With HSE06, we obtain for a (110)-oriented film of Cs2LiFeCl6 (about 14 Å thick, with fluorine in place of the outermost chlorine) a calculated band gap of 3.05 eV.

Calculations on the (11-20) surface of HgGaSbTe (R3m) (11.1 Å film) with N12-SX yield a calculated band gap of 1.21 eV.

With HISS+SOC, we obtain for the (001) facet of WCr (Imma, No. 74) (8.5 Å thick film) a calculated band gap of 0.00 eV.

Calculations on CuIn4 (P4/nbm, No. 125) with HSE06 yield a calculated band gap of 0.00 eV.

Calculations on the (001) facet of Pd3AuCu (C2/c, No. 15) (8.9 Å thick film) with r²SCAN yield a calculated band gap of 0.00 eV.

With LDA, we obtain for the (100) surface of Zr5Ni2 (C2/c) (7.6 Å film) a calculated band gap of 0.00 eV.

With HSE06, we obtain for Mg5VO6 (C2/m) a calculated band gap of 3.04 eV.

Calculations on MoPt2SiGe2 (Pmc21, No. 26) with HISS yield a calculated band gap of 0.00 eV.

With WC, we obtain for the (100) facet of ScZrTaO6 (P42nm, No. 102) (4.8 Å thick film) a calculated band gap of 3.89 eV.

With HSE06, we obtain for the (100) facet of TiCo2Al (Imm2, No. 44) (9.2 Å thick film) a calculated band gap of 0.00 eV.

With AM05, we obtain for TaRuCoGa (F-43m) a calculated band gap of 0.00 eV.

Calculations on the (110) surface of Mn2IrSi (F-43m) (6.1 Å film) with HISS yield a calculated band gap of 0.00 eV.